First-principles data

According to DFT-HSE06, SnAg2MgTe4 in No. 42 has a calculated E_gap of 0.88 eV.
Experiment gives UNa2O4 (α, Pbam) a formation enthalpy of -1897.7 kJ/mol, or -2.8098 eV/atom (298 K, recommended average of five determinations, solution calorimetry). According to DFT-HSE06, UNa2O4 in No. 65 has an enthalpy of formation of -2.72 eV atom⁻¹.